We ran r2SCAN on r2SCAN+rVV10 geometries on intact adsorbed thiophene on clean Ru(0001) (at a coverage of 0.99/nm²) (remark: at best metastable, as a reacted form is lower) and found that its adsorbate-modified work function is 4.16 eV. We ran r2SCAN on r2SCAN+rVV10 geometries on reacted AlMe2Cl (split into C2H6Al (on Mo) and Cl (on Mo)) on bare Mo(110) (coverage 0.89 per nm²) (remark: other products may be lower) and found that its adsorbate-modified work function is 4.37 eV. We ran r2SCAN on r2SCAN+rVV10 geometries on reacted BH3 (split into BH (on Ir) and 2 × H (on Ir)) on clean Ir(111) (at a coverage of 0.98/nm²) (remark: other products may be lower) and found that its adsorbate-modified work function is 5.43 eV. When intact adsorbed TiCl4 on adsorbate-free (111) surface of CoSi2 with Si/Co/Si as its top three atomic layers (at a coverage of 0.91/nm²) is calculated with r2SCAN on r2SCAN+rVV10 geometries (remark: at best metastable, as a reacted form is lower), the adsorbate-modified work function is 5.40 eV. We ran r2SCAN on r2SCAN+rVV10 geometries on intact adsorbed MoF6 on clean, distorted cubic TaN(100) surface (at a coverage of 0.65/nm²) (remark: the thin slab distorts; the surface is metastable, as it has a lower form; at best metastable, as a reacted form is lower) and found that its adsorbate-modified work function is 4.75 eV. When reacted MoO2Cl2 (split into ClMoO2 (on Cu) and Cl (on Cu)) on bare Cu(100) (coverage 0.99 per nm²) is calculated with r2SCAN on r2SCAN+rVV10 geometries (remark: other products may be lower), the adsorbate-modified work function is 4.97 eV. We ran r2SCAN on r2SCAN+rVV10 geometries on intact adsorbed WF6 on clean Rh(111) (at a coverage of 1.01/nm²) and found that its adsorbate-modified work function is 6.34 eV. We ran r2SCAN on r2SCAN+rVV10 geometries on intact adsorbed SiH3Cl on pristine NiAl (110) facet (at a coverage of 1.08/nm²) (remark: partly dissociated, with a bond stretched by over 18%; at best metastable, as a reacted form is lower) and found that its adsorbate-modified work function is 4.81 eV. We ran r2SCAN on r2SCAN+rVV10 geometries on intact adsorbed acetic acid on bare NiSi(010), in the setting Pnma, whose b is the shortest axis (coverage 0.89 per nm²) (remark: the thin slab distorts; the surface is metastable, as it has a lower form; at best metastable, as a reacted form is lower) and found that its adsorbate-modified work function is 4.47 eV. When intact adsorbed H2O2 on pristine C54 TiSi2(001) (at a coverage of 0.64/nm²) is calculated with r2SCAN on r2SCAN+rVV10 geometries (remark: the thin slab distorts; the surface is metastable, as it has a lower form; at best metastable, as a reacted form is lower), the adsorbate-modified work function is 3.87 eV. When intact adsorbed tricarbonyl(2,3-dimethylbutadiene)ruthenium on bare RuAl(110) (coverage 1.00 per nm²) is calculated with r2SCAN on r2SCAN+rVV10 geometries (remark: at best metastable, as a reacted form is lower), the adsorbate-modified work function is 4.24 eV.